Computed values

crystal & case & functional & remark & Bader charge on Si in the ground state [e] & final-state Bader charge of Si, including the core-hole charge [e] & Bader electron gain ΔN of the adsorbate in response to core ionization (overestimates the transferred charge) \\
\hline
a-SiO₂ (4.1 OH/nm²) & Si atom (in C2H7O2Si; bonded to 2 O and C, and to O of the surface) of the adsorbed product of the step O-SiMe(OMe)2* + H2O → O-SiMe(OH)(OMe)* + MeOH (earlier: SiMe(OMe)3 binds at O-H and loses OMe as MeOH), 0.69 nm⁻² coverage & r²SCAN on r²SCAN+rVV10 geometries & one small patch, and a learned potential made the glass; the surface is metastable, as it has a lower form; the product may have lower forms & 3.10 & 3.00 & 0.22 \\